Computed values

According to r2SCAN, Ba2Bi2OSe4 (P21/m) has a formation energy of -1.49 eV/atom.

According to r2SCAN, W6Ge (P4/mmm) has a formation energy of 0.04 eV/atom.

According to r2SCAN+rVV10, Ge3TaSb23Se43 (R3) has a formation energy of -0.21 eV/atom.

At the r2SCAN level, Ga2Ge7 (P-3m1) shows a formation energy of 0.02 eV/atom.

At the r2SCAN+rVV10 level, B6S (R-3m) shows a formation energy of -0.28 eV/atom.

According to r2SCAN, CaMg3Cd2Bi2Sb2 (P2/m) has a formation energy of -0.46 eV/atom.

At the r2SCAN+rVV10 level, HfWO5 (P-1) shows a formation energy of -2.96 eV/atom.

According to r2SCAN, SrCa3Ti3VN8 (Pmm2) has a formation energy of -1.54 eV/atom.